DFT results

| Formula | Case | Functional | Peak restoring force on Br [eV/Å] | Outward normal displacement of Br at peak force [angstrom] | Emission angle with respect to the normal at the moment the bromine escapes the surface [degrees] | in-plane Ek of the Br recoil as it escapes the surface [eV] | Slab KE as Br clears the surface [eV] | Largest slab-atom displacement at the moment the ejected Br comes clear [angstrom] |
|---|---|---|---|---|---|---|---|---|
| m-HfO2(-111) bearing 2.3 nm⁻² terminal and 2.3 nm⁻² bridging OH, then with Br substituted for OH at 0.8 nm⁻² | recoil ejection of Br from the surface, one trajectory with 5.641 eV imparted along the outward normal to the topmost atom, Br, held to the surface by 3 Br-Hf bonds, 1.31 nm² surface cell at 0 K | r2SCAN molecular dynamics | 1.35 | 0.69 | 1 | 0.00 | 0.11 | 0.48 |